Calculated properties

Crystal; Symmetry; Case; Method; Remark; Result
CuTe (copper monotelluride); -; P substitutional on Te in a sheet, 25% P-doped; rev-vdW-DF2; doubtful; WF 4.9 eV
rhombohedral GaAlIn2O6; R3; -; PBE+D3(BJ); -; average electron effective mass 0.22 m_e
Pd4Sb4Te3Se; R3; -; DFT-PBEsol; -; mean atomic volume 23 Å^3/atom
Cd2GeSiO6; R3; Bi substituting for Si, 1 in 4; DFT-HSE06; -; "computed largest gap near EF 1.266 eV; computed gap between the highest occupied and lowest unoccupied levels 0.634 eV; total spin moment ms of the cell 0.993 Bohr magnetons; maximum local spin moment 0.185 Bohr magnetons"
cubic GaAl3Sb4; P-43m; -; DFT-PBE; -; computed energy band gap 0.4 eV
hexagonal MoWTe4; P-6m2; neutral missing Te atom (next to 3 W), 24-atom cell, chemical potentials of the pure elements; PET-MAD-S 1.6 (machine-learned potential); doubtful: it includes the strain energy of another functional's geometry; defect formation enthalpy ΔHf 2.7 eV
GaAlSb2; Pmc21; (010) surface, 15.2 Å film; DFT-PBE; -; valence band maximum below the vacuum level 4.6 eV
tetragonal Al2GaInSb4; I-42m; -; DFT-r2SCAN; -; "lattice parameter along the a axis 6.269 Å; cell length c 12.48 Å"